Compound, Space group, Case, Theory, Surface energy per unit area [J/m²], experiment
Ti4SiN2(100) slab, No. 63, "Ti4SiN2-terminated, with Ti4SiN2 beneath", r2SCAN, 2.5, -
2-manganese tetraphosphide(010) slab, -, "P-terminated, with P and Mn beneath", r2SCAN, 1.0, -
intermetallic BaAu2Al(101) slab, No. 62, "Au-terminated, with Ba and Au beneath", r2SCAN, 0.8, -
C10H4O4Pb(101) slab, No. 2, "O-terminated, with O and C beneath", r2SCAN+rVV10, 0.2, -
intermetallic UPd2Ga(110) slab, No. 62, "PdGa-terminated, with UPd beneath", r2SCAN, 1.3, -
barium bismuth selenide Ba3Bi2Se6, No. 12, "(010) surface, Ba3Bi2Se6-terminated, with Ba3Bi2Se6 beneath", r2SCAN+rVV10, 0.6, -
intermetallic Y5In3(0001) slab, No. 193, "terminated by half a layer of Y, with Y3In3 beneath", r2SCAN, 1.0, -
SrGe2B2O8(001) slab, No. 62, "SrO3-terminated, with 2 B beneath", r2SCAN, 0.8, -
YPd5As, P4/mmm, "(001) surface, ending in half a plane of As over 2 Pd", r2SCAN, 1.1, -
C15b Laves phase CaMgNi4(100) slab, -, "terminated by half a layer of Ca, with 2 Ni beneath", r2SCAN, 1.5, -
Ag2Mg2SeO6(13-1) slab, No. 12, "O-terminated, with 2 O beneath", r2SCAN, 0.8, -
intermetallic Li2Sr3(100) slab, No. 136, "Sr-terminated, with Sr and 2 Li beneath", r2SCAN, 0.4, -
ordered Zr1.5Ti0.5Bi(001) slab, No. 71, "Zr-terminated, with Bi beneath", r2SCAN, 0.9, -
Y3Si, Pnma, "(001) surface, ending in Si over Y", r2SCAN, 1.2, -
Ba2CaRuO6, Fm-3m, "(111) surface, ending in half a plane of Ca over Ba", r2SCAN, 1.1, -
L21 Ni2FeGa(110) slab, -, "Ni2FeGa-terminated, with Ni2FeGa beneath", r2SCAN, 1.7, -
K2U3O8(IO3)4(011) slab, No. 2, "K-terminated, with O beneath", r2SCAN, 0.2, -
β-GaSe, P63/mmc, "(0001) surface, ending in Se over Ga", r2SCAN+rVV10, 0.1, -
Nb2AlC MAX phase(10-11) slab, No. 194, "terminated by half a layer of C, with Al beneath", r2SCAN, 2.4, -
strontium gallium nitride Sr6GaN5, No. 193, "(10-11) surface, terminated by half a layer of GaN, with Sr beneath", r2SCAN, 0.9, -
zinc indium gallium oxide Zn2InGaO5, No. 194, "(11-20) surface, Zn2InGaO5-terminated, with Zn2InGaO5 beneath", r2SCAN, 1.2, -
Cd2Sn2As3P(100) slab, No. 5, "terminated by half a layer of As, with CdSn beneath", r2SCAN+rVV10, 0.8, -
Y6PdZn5, Immm, "(011) surface, ending in half a plane of Pd over Y", r2SCAN, 1.3, -
ordered Hg0.5Cd0.5Se(010) slab, No. 8, "HgCdSe2-terminated, with HgCdSe2 beneath", r2SCAN+rVV10, 0.4, -
rock-salt indium monoarsenide(111) slab, No. 225, "terminated by half a layer of As, with In beneath", r2SCAN, 0.6, "InAs (F-43m): surface energy = 0.43 J/m² (single crystal, (110) face, indentation)"
Mn(OH)Cl(101) slab, No. 62, "Cl-terminated, with Cl beneath", r2SCAN+U+rVV10, 0.5, -
B6P (boron subphosphide), No. 166, "(0001) surface, terminated by 3 B, with P, 3 B and 3 B beneath", r2SCAN, 3.0, -
cesium sodium aluminum fluoride Cs2NaAl3F12, No. 166, "(0001) surface, terminated by half a layer of Na, with Cs beneath", r2SCAN, 0.5, -
AgCd2InSe4, I-42m, "(101) surface, ending in half a plane of Ag over Se", r2SCAN+rVV10, 0.5, -
strontium nickel oxide Sr4NiO6, No. 167, "(11-20) surface, terminated by 2 Sr, with 2 O beneath", r2SCAN+U, 1.0, -
intermetallic Ti2In5(110) slab, No. 127, "TiIn2-terminated, with 2 In beneath", r2SCAN, 1.1, -
TiBi, P63/mmc, "(0001) surface, ending in half a plane of Bi over Ti", r2SCAN, 1.3, -